Simulation summary

[DFT-r2SCAN] Sn diffusion along the Σ3 (112)[1-10] symmetric tilt grain boundary in fcc Rh (remark: this method missed its lab check): ΔE_seg (reference: most stable solute site in bulk Rh, negative = segregation favored) = -0.30 eV